Q: What does HSE06 give for gamma-magnesium hydride in Pbcn (relaxed from Pca21) (remark: doubtful: it includes the strain energy of another functional's geometry)?
A: The relative energy (rutile phase = 0) is 0.59 meV/atom.